First-principles data

Compound & Symmetry & Theory & Result \\
\hline
Rh6SiB2 & Immm & DFT-r2SCAN & Im ε$_{inter}$ at ħω = 0.5 eV 109; Im ε$_{inter}$ at ħω = 0.75 eV 68; Im ε$_{inter}$ at ħω = 1 eV 47; Im ε$_{inter}$ at ħω = 1.25 eV 36; Im ε$_{inter}$ at ħω = 1.5 eV 30; Im ε$_{inter}$ at ħω = 2 eV 24 \\
orthorhombic Pd$_{6}$Zn$_{5}$As & Immm & DFT-r2SCAN & Im ε$_{inter}$ at ħω = 0.5 eV 118; Im ε$_{inter}$ at ħω = 0.75 eV 81; Im ε$_{inter}$ at ħω = 1 eV 44; Im ε$_{inter}$ at ħω = 1.25 eV 26; Im ε$_{inter}$ at ħω = 1.5 eV 17; Im ε$_{inter}$ at ħω = 2 eV 8.9 \\
tetragonal Sc$_{3}$Rh$_{2}$Sn & P4/mmm & DFT-r2SCAN & Im ε$_{inter}$ at ħω = 0.5 eV 36; Im ε$_{inter}$ at ħω = 0.75 eV 57; Im ε$_{inter}$ at ħω = 1 eV 47; Im ε$_{inter}$ at ħω = 1.25 eV 32; Im ε$_{inter}$ at ħω = 1.5 eV 22; Im ε$_{inter}$ at ħω = 2 eV 18 \\
tetragonal Zr$_{3}$Mn$_{2}$Fe & P4/mmm & DFT-r2SCAN & Im ε$_{inter}$ at ħω = 0.5 eV 63; Im ε$_{inter}$ at ħω = 0.75 eV 33; Im ε$_{inter}$ at ħω = 1 eV 21; Im ε$_{inter}$ at ħω = 1.25 eV 19; Im ε$_{inter}$ at ħω = 1.5 eV 17; Im ε$_{inter}$ at ħω = 2 eV 13 \\
PdAg2Zn5 & I4/mmm & DFT-r2SCAN & Im ε$_{inter}$ at ħω = 3 eV 9.1; Im ε$_{inter}$ at ħω = 5 eV 4.8 \\
tetragonal MgRu$_{2}$B$_{2}$ & P4/mbm & DFT-r2SCAN & Im ε$_{inter}$ at ħω = 3 eV 8.7; Im ε$_{inter}$ at ħω = 5 eV 7.8 \\
tetragonal Zr$_{3}$Al$_{5}$ & I4/mmm & DFT-r2SCAN & Im ε$_{inter}$ at ħω = 0.5 eV 43; Im ε$_{inter}$ at ħω = 0.75 eV 26; Im ε$_{inter}$ at ħω = 1 eV 22; Im ε$_{inter}$ at ħω = 1.25 eV 25; Im ε$_{inter}$ at ħω = 1.5 eV 29; Im ε$_{inter}$ at ħω = 2 eV 27 \\
Ir3PtCu2B3 & Amm2 & DFT-r2SCAN & Im ε$_{inter}$ at ħω = 3 eV 14; Im ε$_{inter}$ at ħω = 5 eV 9.6 \\
Rh2Al8Ge & C2/m & DFT-r2SCAN & Im ε$_{inter}$ at ħω = 0.5 eV 44; Im ε$_{inter}$ at ħω = 0.75 eV 26; Im ε$_{inter}$ at ħω = 1 eV 28; Im ε$_{inter}$ at ħω = 1.25 eV 30; Im ε$_{inter}$ at ħω = 1.5 eV 31; Im ε$_{inter}$ at ħω = 2 eV 36 \\
tetragonal CaZn$_{2}$Si$_{2}$ & I4/mmm & DFT-r2SCAN & Im ε$_{inter}$ at ħω = 0.5 eV 8.8; Im ε$_{inter}$ at ħω = 0.75 eV 6.0; Im ε$_{inter}$ at ħω = 1 eV 6.9; Im ε$_{inter}$ at ħω = 1.25 eV 9.8; Im ε$_{inter}$ at ħω = 1.5 eV 13; Im ε$_{inter}$ at ħω = 2 eV 24 \\
rhombohedral BaRh$_{2}$Cu & R$\bar{3}$m & DFT-r2SCAN & Im ε$_{inter}$ at ħω = 3 eV 9.7; Im ε$_{inter}$ at ħω = 5 eV 4.4 \\
TiIr & Cmcm & DFT-r2SCAN & Im ε$_{inter}$ at ħω = 3 eV 27; Im ε$_{inter}$ at ħω = 5 eV 15 \\